Calculated properties

DFT (PBE) predicts that Ru₄Pt intermetallic in #139 has a bulk resistivity × MFP, c direction of 11.60 10⁻¹⁶ Ω m². DFT (PBEsol) gives tantalum silicide (Ta₂Si) in #140 a bulk resistivity × MFP, c direction of 15.86 10⁻¹⁶ Ω m². DFT (PBE) gives Ru₂PtNi intermetallic in #156 a bulk resistivity × MFP, c direction of 7.157 10⁻¹⁶ Ω m². DFT (PBEsol) predicts that LaPd2Ge2 in I4/mmm has a bulk resistivity × MFP, c direction of 8.640 10⁻¹⁶ Ω m². DFT (PBE) predicts that tantalum niobium nitride (Ta₂NbN₃) in #189 has a bulk resistivity × MFP, c direction of 34.08 10⁻¹⁶ Ω m². DFT (PBEsol) gives TlCd intermetallic in #123 a bulk resistivity × MFP, c direction of 7.828 10⁻¹⁶ Ω m². DFT (PBEsol) predicts that Ta₂NbRu₃ intermetallic in #123 has a bulk resistivity × MFP, c direction of 11.26 10⁻¹⁶ Ω m². PBE+D3(BJ) gives NbSe2 in P63/mmc a bulk resistivity × MFP, c direction of 27.67 10⁻¹⁶ Ω m². DFT (PBE) predicts that In₃Ni₂ intermetallic in #164 has a bulk resistivity × MFP, c direction of 19.51 10⁻¹⁶ Ω m². DFT (PBEsol) predicts that TiHf₂CN₂ in #139 has a bulk resistivity × MFP, c direction of 22.48 10⁻¹⁶ Ω m². DFT (PBEsol) gives yttrium nickel silicide (YNi₂Si₂) in #139 a bulk resistivity × MFP, c direction of 7.546 10⁻¹⁶ Ω m². DFT (PBE) gives zirconium tungsten molybdenum carbide (ZrWMoC₂) in #160 a bulk resistivity × MFP, c direction of 10.51 10⁻¹⁶ Ω m². DFT (PBEsol) predicts that hcp Lu (at a pressure of 2 GPa) has a bulk resistivity × MFP, c direction of 5.673 10⁻¹⁶ Ω m². DFT (PBEsol) gives lutetium nickel silicide (LuNi₂Si₂) in #139 a bulk resistivity × MFP, c direction of 6.830 10⁻¹⁶ Ω m². DFT (PBEsol) predicts that PtNiCuAl3 in P3m1 has a bulk resistivity × MFP, c direction of 16.38 10⁻¹⁶ Ω m². DFT (PBEsol) gives W₃Mo₂ intermetallic in #139 a bulk resistivity × MFP, c direction of 7.591 10⁻¹⁶ Ω m². DFT (PBEsol) predicts that Cu₅Ni intermetallic in #187 has a bulk resistivity × MFP, c direction of 11.19 10⁻¹⁶ Ω m². DFT (PBEsol) gives NbHf₂CN₂ in #107 a bulk resistivity × MFP, c direction of 21.53 10⁻¹⁶ Ω m². rev-vdW-DF2 gives sodium aluminum arsenide (NaAl₂As₂) in #166 (with the lattice vectors of NaSn₂As₂) a bulk resistivity × MFP, c direction of 60.34 10⁻¹⁶ Ω m². DFT (PBEsol) predicts that calcium copper silicide (CaCu₂Si₂) in #139 has a bulk resistivity × MFP, c direction of 9.541 10⁻¹⁶ Ω m². DFT (PBEsol) predicts that RuCo2Si3 in P4/mmm has a bulk resistivity × MFP, c direction of 37.12 10⁻¹⁶ Ω m². DFT (PBEsol) predicts that Ni₂Ga₃ intermetallic in #164 has a bulk resistivity × MFP, c direction of 17.64 10⁻¹⁶ Ω m². DFT (PBEsol) gives Mo₂NbCN₂ in #187 a bulk resistivity × MFP, c direction of 16.42 10⁻¹⁶ Ω m². DFT (PBEsol) predicts that strontium nickel germanide (SrNi₂Ge₂) in #139 (with the lattice vectors of LaNi₂Ge₂) has a bulk resistivity × MFP, c direction of 11.20 10⁻¹⁶ Ω m².